r²SCAN+rVV10 with HSE06 band edges run on PtO2(110) (Pnnm) covered by RuO2(110) (P42/mnm) (remark: this method failed a lab check: a barrier's change between two metals on one substrate) finished: φ_Bn = 0.87 eV, φ_Bp = 1.25 eV
r²SCAN with hybrid band edges run on a-Al2Sr2O5 in contact with ML WS2 (remark: a learned potential made the glass; this method failed its lab check) finished: ΔE_c (insulator relative to the semiconductor) = 3.237 eV, ΔE_v (hole barrier) = 0.817 eV
r²SCAN+rVV10 with HSE06 band edges run on SrSnO3(010) (Pnma) covered by Rh(100) (Fm-3m) (remark: this method failed a lab check: a barrier's change between two metals on one substrate) finished: φ_Bn = 1.01 eV, φ_Bp = 2.57 eV
r²SCAN with HSE06 band edges run on β-Ga2O3(100) covered by Ir2P (remark: this method failed its lab check) finished: φ_Bn = 1.10 eV, φ_Bp = 3.09 eV
r²SCAN with HSE06 band edges run on ScZn on Si(110) (remark: this method failed its lab check) finished: φ_Bn = 0.17 eV, φ_Bp = 0.95 eV
r²SCAN+rVV10 with HSE06 band edges run on KErS2(0001) (R-3m) covered by Ti5Al2C3(0001) (R-3m) (remark: this method failed a lab check: a barrier's change between two metals on one substrate; 4f levels left out) finished: φ_Bn = 2.93 eV, φ_Bp = 0.27 eV
r²SCAN+rVV10 with HSE06 band edges run on TiN(001) on SnO2(110) (rutile structure) finished: φ_Bn = -0.87 eV
r²SCAN+rVV10 with HSE06 band edges run on Ge(110) (Fd-3m) covered by Ru5Si3(110) (Pbam) (remark: this method failed a lab check: a barrier's change between two metals on one substrate) finished: φ_Bn = 0.65 eV, φ_Bp = 0.02 eV
r²SCAN with HSE06 band edges run on Ge(111) covered by MoIr3 (remark: this method failed its lab check) finished: φ_Bn = 0.57 eV, φ_Bp = 0.08 eV
r²SCAN with HSE06 band edges run on IrTe2 on 3C-SiC(001) (remark: this method failed its lab check) finished: φ_Bn = -0.01 eV, φ_Bp = 2.23 eV
r²SCAN+rVV10 with HSE06 band edges run on Cmc21 MoP2(010) on C2/m GaTe(20-1) (remark: this method failed a lab check: a barrier's change between two metals on one substrate) finished: φ_Bn = 1.01 eV, φ_Bp = 0.64 eV
r²SCAN with hybrid band edges run on a-Tb0.6Si0.4O1.7 in contact with GaN (remark: a learned potential made the glass; this method failed a lab check: barrier for electrons; 4f levels left out) finished: ΔE_c (insulator relative to the semiconductor) = 2.473 eV
r²SCAN+rVV10 with HSE06 band edges run on ZrO2(110) (P21/c) covered by IrO2(101) (P42/mnm) (remark: this method failed a lab check: a barrier's change between two metals on one substrate) finished: φ_Bn = 2.56 eV, φ_Bp = 2.64 eV
r²SCAN with HSE06 band edges run on ZnSe(001) covered by Ta2Se (remark: this method failed its lab check) finished: φ_Bn = 1.48 eV, φ_Bp = 0.81 eV
r²SCAN with HSE06 band edges run on GaN(000-1) covered by ZrRh3 (remark: this method failed its lab check) finished: φ_Bn = 1.59 eV, φ_Bp = 1.56 eV
r²SCAN with HSE06 band edges run on GaSb(110) covered by Ti4P3 (remark: this method failed its lab check) finished: φ_Bn = 0.42 eV, φ_Bp = 0.11 eV
r²SCAN+rVV10 with HSE06 band edges run on interface between Pd(111) and fluorite-structured PbF2(111) finished: φ_Bn = 2.94 eV
r²SCAN with HSE06 band edges run on AlGaAs2(110) covered by LaZn4 (remark: this method failed its lab check) finished: φ_Bn = 0.87 eV, φ_Bp = 0.87 eV
r²SCAN with HSE06 band edges run on ZnO(10-10) covered by MoNi4 (remark: this method failed its lab check) finished: φ_Bn = -0.05 eV, φ_Bp = 2.55 eV
r²SCAN with HSE06 band edges run on ZnO(000-1) covered by VB2 (remark: this method failed its lab check) finished: φ_Bn = 0.29 eV, φ_Bp = 2.20 eV
r²SCAN+rVV10 with HSE06 band edges run on Y3Al5O12(100) (Ia-3d) covered by HoMg(100) (Pm-3m) (remark: this method failed a lab check: a barrier's change between two metals on one substrate; 4f levels left out) finished: φ_Bn = 1.03 eV, φ_Bp = 5.22 eV
r²SCAN with HSE06 band edges run on Ge(100) covered by SrGe finished: φ_Bn = 0.50 eV, φ_Bp = 0.16 eV
r²SCAN+rVV10 with HSE06 band edges run on interface between Zn(0001) and rock salt-structured MgO(001) finished: φ_Bn = 3.48 eV
r²SCAN+rVV10 with HSE06 band edges run on Ir(111) on ZnO(11−20) (wurtzite structure) finished: φ_Bn = 0.35 eV; vs expt.: Ir on ZnO: Schottky barrier for electrons 0.69 eV ((000-1) face, O-polar, ideality factor 1.58, I-V)